Calculated properties

CoIrNb (space group P63/mmc, hexagonal), at 4 GPa by r2SCAN+SOC => average volume per atom 13.6 Å^3/atom